Calculations on Mn substituting for Nb at the unstable stacking fault for 1/2[1-11] slip on (110) in cubic Nb in Im-3m, No. 229 with r²SCAN yield a Q_Bader(Mn), site nearest the fault plane of -0.37 e, a distance between manganese and its closest atom, for Mn on the site nearest the fault plane of 2.76 angstrom, a QTAIM charge of Mn at a site remote from the fault of -0.36 e, a shortest bond length of Mn in the bulk-like region away from the fault of 2.861 angstrom and a relaxation volume far from the fault of -3.8 Å^3. Calculations on an isolated Mn atom on suspended defect-free graphene, strained 4% biaxially in tension (where the adatom comes to rest) with r²SCAN+rVV10 yield a QB(Mn) of 0.68 e and a distance of closest approach between Mn and C atoms of 2.51 angstrom. Calculations on lone manganese adatom on suspended monolayer 1H-MoTe2 with one oxygen dopant replacing an Te atom of the upper face (adsorption geometry, approach from the underside) with r²SCAN+rVV10 yield a QB(Mn) of 0.62 e, a Hirshfeld spin moment of Mn of 5.30 μB, a total magnetisation of 7 μB and a distance of closest approach between Mn and Te atoms of 2.78 angstrom. With r²SCAN+rVV10, we obtain for one Mn atom on free-standing monolayer 1T-SnS2 with two S vacancies, one in each face and as close as they can be (where it lands) a QB(Mn) of 0.78 e, a Hirshfeld spin moment of Mn of 3.31 μB, a total magnetisation of 3 μB, a distance of closest approach between Mn and S atoms of 2.26 angstrom and a distance of closest approach between Mn and Sn atoms of 2.56 angstrom. Calculations on one manganese atom on an unsupported 1T-phase HfS2 monolayer with one sulfur vacancy on the upper side (adsorption geometry, approach from the underside) with r²SCAN+rVV10 yield a QB(Mn) of 0.52 e, a distance of closest approach between Mn and S atoms of 2.23 angstrom and a distance of closest approach between Mn and Hf atoms of 2.81 angstrom. Calculations on manganese hopping between interstitial positions in trigonal NTa2 in P-31m, No. 162 with r²SCAN yield a QTAIM charge of Mn in the ground-state configuration of -1.11 e, a Mn magnetic moment in the lowest-energy configuration of 0.0 μB, a defect-induced volume change upon relaxation, lowest-energy state of 14.8 Å^3, a shortest Mn-N distance in the lowest-energy state of 2.11 angstrom and a shortest Mn-Ta distance in the lowest-energy state of 2.33 angstrom. Calculations on vacancy-assisted manganese migration in hexagonal CW in P-6m2, No. 187 (W-site substitutional–vacancy pair, vacancy also on the W site) with r²SCAN yield a QTAIM charge of Mn in the ground-state configuration of 1.02 e, a Mn magnetic moment in the lowest-energy configuration of 1.83 μB, a defect-induced volume change upon relaxation, lowest-energy state of -5.6 Å^3 and a shortest Mn-C distance in the lowest-energy state of 2.15 angstrom. Calculations on Mn/h-BN free-standing monolayer with a pentagon-heptagon grain boundary, tilt angle 21.8°, homoelemental B-B bonds (one Mn atom) (adsorption geometry, approach from the underside) with r²SCAN+rVV10 yield a QB(Mn) of 0.51 e, a Hirshfeld spin moment of Mn of 5.14 μB, a total magnetisation of 5 μB, a distance of closest approach between Mn and B atoms of 2.33 angstrom and a distance of closest approach between Mn and N atoms of 2.42 angstrom. With r²SCAN+rVV10, we obtain for single Mn atom on Se-deficient freestanding monolayer InSe, one Se atom removed from the top surface (adsorption geometry, approach from the underside) a QB(Mn) of 0.79 e, a Hirshfeld spin moment of Mn of 5.23 μB, a total magnetisation of 5 μB and a distance of closest approach between Mn and Se atoms of 2.62 angstrom. Calculations on manganese hopping between interstitial positions in orthorhombic Si2Ti in Fddd, No. 70 (c > b > a) with r²SCAN yield a Bader charge on Mn at the saddle point of -0.20 e, a local magnetic moment on Mn in the transition state of 2.26 μB, a relaxation volume ΔV_rel at the transition state of 18.7 Å^3, a d_min(Mn-Si) at the TS of 2.22 angstrom and a d_min(Mn-Ti) at the TS of 2.45 angstrom. Calculations on manganese hopping between interstitial positions in cubic CTi in Fm-3m, No. 225 with r²SCAN yield a QTAIM charge of Mn in the ground-state configuration of 0.66 e, a Mn magnetic moment in the lowest-energy configuration of 1.77 μB, a defect-induced volume change upon relaxation, lowest-energy state of 19.4 Å^3, a shortest Mn-C distance in the lowest-energy state of 1.86 angstrom and a shortest Mn-Ti distance in the lowest-energy state of 2.24 angstrom. Calculations on vacancy-assisted manganese migration in cubic NTi in Fm-3m, No. 225 (N-site substitutional–vacancy pair, vacancy also on the N site) with r²SCAN yield a QTAIM charge of Mn in the ground-state configuration of -0.93 e, a Mn magnetic moment in the lowest-energy configuration of 0.0 μB, a defect-induced volume change upon relaxation, lowest-energy state of 9.8 Å^3, a shortest Mn-Ti distance in the lowest-energy state of 2.04 angstrom and a shortest Mn-N distance in the lowest-energy state of 2.18 angstrom. Calculations on one Mn atom on free-standing monolayer 1H-MoSe2 with a vacancy of one Mo and three of its Se neighbours (cut from the upper face) (where it lands from above) with r²SCAN+rVV10 yield a QB(Mn) of 0.78 e, a Hirshfeld spin moment of Mn of 3.78 μB, a total magnetisation of 5 μB, a distance of closest approach between Mn and Se atoms of 2.35 angstrom and a distance of closest approach between Mn and Mo atoms of 2.82 angstrom. Calculations on Mn on Ga's site at the inversion domain boundary of the type IDB* on (10-10) in GaN in P63mc (charge -1) with r²SCAN yield a Q_Bader(Mn), site nearest the fault plane of 1.30 e, a distance between manganese and its closest atom, for Mn on the site nearest the fault plane of 2.039 angstrom, a QTAIM charge of Mn at a site remote from the fault of 1.31 e and a shortest bond length of Mn in the bulk-like region away from the fault of 2.062 angstrom. With r²SCAN, we obtain for Mn_Al at the PSF on the (11-20) plane in hexagonal AlN in P63mc, No. 186 (R = 1/2[1-101], q = -1) a Q_Bader(Mn), site nearest the fault plane of 1.27 e, a distance between manganese and its closest atom, for Mn on the site nearest the fault plane of 2.007 angstrom, a QTAIM charge of Mn at a site remote from the fault of 1.29 e and a shortest bond length of Mn in the bulk-like region away from the fault of 2.054 angstrom. Calculations on Mn on Cd's site at the coherent twin boundary on (111) in CdTe in F-43m (a rotation twin, charge 0) with r²SCAN yield a Q_Bader(Mn), site nearest the fault plane of 0.99 e, a distance between manganese and its closest atom, for Mn on the site nearest the fault plane of 2.753 angstrom, a QTAIM charge of Mn at a site remote from the fault of 0.99 e, a shortest bond length of Mn in the bulk-like region away from the fault of 2.751 angstrom and a relaxation volume far from the fault of -7.6 Å^3.